| crystal | case | functional | remark | result |
|---|---|---|---|---|
| hydroxylated α-cristobalite SiO2(101) with 4.9 single silanols per nm² | reaction O-H* + MoOCl4 → O-MoCl4(OH)* (addition across a double bond), 1.63 nm² supercell | transition-state theory on ωB97M-V//r2SCAN+rVV10 | not checked against measurements; a higher saddle may lie on the way | log10[k(300 °C)/s⁻¹], starting from the adsorbed state 2.3; log10[k(400 °C)/s⁻¹], starting from the adsorbed state 3.8 |
| clean Si(001)-(2×1) apart from the reaction site | reaction SnH2* → Sn* + H2(g) (elimination from an adsorbed fragment; the group's H leaves with one of its own H atoms) bridging neighbouring atoms of two dimers in one row (Si and Si), 2.36 nm² supercell | transition-state theory on r2SCAN+rVV10 | not checked against measurements; a state with two lone dangling bonds may have a lower, spin-polarized form | log10 of the rate constant in s⁻¹ at 400 °C 1.4; log10 of the rate constant in s⁻¹ at 600 °C 4.3; log10 of the rate constant in s⁻¹ at 800 °C 6.1; log10 of the rate constant in s⁻¹ at 1000 °C 7.3 |